DFT results

| crystal | symmetry | system | method | remark | result |
|---|---|---|---|---|---|
| LiF(100) [Fm3̄m]/CoAl₂O₄(100) [Fd3̄m] interface | - | - | r²SCAN+rVV10 with HSE06 band edges | - | valence offset (film less substrate) -2.30 eV; conduction offset (film less substrate) 4.46 eV |
| LaOF(100) [P4/nmm]/Lu₂O₃(110) [Ia3̄] interface | - | - | r²SCAN+rVV10 | - | work of separation 1.36 J/m²; shortest distance across 2.14 Å; interface dipole -0.216 eV |
| Fm-3m Cu(100) on I4/mmm WSi2(001) | - | - | r²SCAN+rVV10 | - | work of separation 3.37 J/m²; shortest distance across 2.22 Å; contact potential 0.0589 eV |
| TiTe₂(0001) [P3̄m1]/Li₂S(110) [Fm3̄m] interface | - | - | r²SCAN+rVV10 with HSE06 band edges | this method failed a lab check: a barrier's change between two metals on one substrate | electron barrier 3.10 eV; hole barrier 1.22 eV |
| SnS(100) [Pnma]/BeO(101̄0) [P6₃mc] interface | - | - | r²SCAN+rVV10 with HSE06 band edges | - | valence offset (film less substrate) 4.08 eV; conduction offset (film less substrate) -4.29 eV |
| IInMgO₆ | P321 | (303̄2) surface | r²SCAN+rVV10 | about 1.6 eV more on a face of like energy | semilocal ionisation energy 7.20 eV; semilocal electron affinity 4.75 eV |
| P4/nmm BiOI(001) on R-3m NaYS2(10-14) | - | - | r²SCAN+rVV10 | - | work of separation 0.352 J/m²; shortest distance across 3.29 Å; interface dipole -0.304 eV |
| Rh₂Si/Si(100) interface | - | - | r2SCAN | - | interface energy 0.459 J/m² |
| junction between InₓGa₁₋ₓAs (x = 0.875) and InₓAl₁₋ₓAs (x = 0.5), (110) orientation, at the in-plane lattice constant of In₀.₃₇₅Al₀.₆₂₅As | - | - | HSE06 + SOC | - | electron barrier from the first layer into the second 0.654 eV; hole barrier from the first layer into the second 0.410 eV; computed first layer's gap 0.418 eV; computed second layer's gap 1.48 eV |
| NiSb(101̄0) [P6₃/mmc]/HfO₂(101̄) [P2₁/c] interface, lattice match 2 | - | - | r²SCAN+rVV10 | this method failed a lab check: work of separation | work of separation 0.686 J/m² |
| I41md NbP(103) on F-43m ZnS(110), fit 2 | - | - | r²SCAN+rVV10 | - | shortest distance across 2.16 Å; interface dipole 0.00791 eV |
| LaSeF(101̄0) [P6₃/mmc]/CsPbBr₃(010) [Pnma] interface | - | - | r²SCAN+rVV10 | - | work of separation 0.505 J/m²; shortest distance across 2.35 Å; interface dipole -1.35 eV |
| Si(100) [Fd3̄m]/TiO₂(112) [I4₁/amd] interface | - | - | r²SCAN+rVV10 | - | work of separation 1.35 J/m²; shortest distance across 1.67 Å; interface dipole -0.956 eV |
| Al0.625Ga0.375N/AlN on Al0.3125Ga0.6875N(10−10) | - | - | HSE06 + SOC | this method failed a lab check: barrier for holes | hole barrier from the first layer into the second 0.291 eV |
| ZnF₂(100) [P4₂/mnm]/GaS(0001) [P6₃/mmc] interface | - | - | r²SCAN+rVV10 with HSE06 band edges | - | valence offset (film less substrate) -3.83 eV; conduction offset (film less substrate) 0.0425 eV |
| CdF₂(110) [Fm3̄m]/TiO₂(101) [I4₁/amd] interface | - | - | r²SCAN+rVV10 with HSE06 band edges | - | valence offset (film less substrate) -1.79 eV; conduction offset (film less substrate) -0.153 eV |